Computed values

(2×1) oxygen-covered W(110) surface (½ ML in threefold sites), MoCl5 adsorbed on a full inhibitor layer of aniline (bound by aniline → C6H6N* + ½ H2; 3.5 per nm²), less one molecule per cell,, cell footprint 1.70 nm² | transition-state theory on rev-vdW-DF2//r²SCAN+rVV10 (remark: not checked against measurements; with estimated vibrations) | activation energy of non-dissociative desorption at 400 °C (Arrhenius) 1.77 eV | log10[k_des,mol (s⁻¹)] at 250 °C 0.5 | log10[k_des,mol (s⁻¹)] at 400 °C 4.3 | log10[k_des,mol (s⁻¹)] at 550 °C 6.7
a-WO3 with 4.1 OH/nm² (W native oxide model), reaction O-[C5H13O2Si]* + HfCl4 → O-HfCl3* + [C5H13O2Si]Cl at a full inhibitor layer of trimethoxy(propyl)silane (bound by Si(nPr)(OMe)3 + H* → SiC5H13O2* + CH4O; 2.0 per nm²), cell footprint 1.46 nm² | ωB97M-V//r²SCAN+rVV10 (remark: not checked against measurements; from a constrained structure, not a true saddle; one patch of a glass that a learned potential made) | E_TS relative to the separated reactants 1.22 eV | activation barrier from the adsorbed state 2.32 eV